Simulation summary

| formula | symmetry | case | functional | remark | result | measured |
|---|---|---|---|---|---|---|
| monoclinic Ga₅AlP₅As | Cm | at 1 GPa | MACE-MPA-0 (machine-learned potential) | - | mean atomic volume 20.9 Å³ per atom | - |
| tetragonal K₂CdFeF₆ | P4/mmm | - | PBE+U | - | a 4.368 Å; lattice constant c 8.581 Å | - |
| ilmenite-type MnNiO3 | R-3 | - | DFT (PBEsol) | - | highest spin moment of any atom 2.446 μ_B | ordered moment = 2.2 μB (for Mn, neutron diffraction) |
| trigonal ordered Ga₀.₇₅Al₀.₂₅As | P3m1 | - | HSE06@PBE | - | calculated lowest direct bandgap 1.460 eV | Ga0.75Al0.25As (alloy, F-43m): band gap = 1.81 eV (film, 300 K, direct, reflectivity) |
| cubic BaZrO₃ | - | - | GW (G0W0@PBE) | - | calculated lowest direct bandgap 4.898 eV | smallest direct gap = 5.3 eV (cubic perovskite, Γ-Γ) |
| MnFeP₂Te₆ | - | 2D form | DFT (PBEsol) | doubtful | E_vac − EF 4.55 eV | - |
| orthorhombic SrTaNb₂O₆ | Amm2 | - | DFT (PBEsol) | - | E_f -2.38 eV per atom | - |
| monoclinic ordered Sn₀.₂₅Ge₀.₇₅S | Cm | - | DFT (PBEsol) | - | E_f -0.34 eV per atom | - |